Computed values

niobium vanadium selenide NbV2Se6 in P-31m
functional: r2SCAN+rVV10
largest atom-resolved magnetic moment: 1.49 Bohr magnetons
μ_0M_s: 0.19 T
magnitude of the spin polarisation P at the Fermi energy: 80 %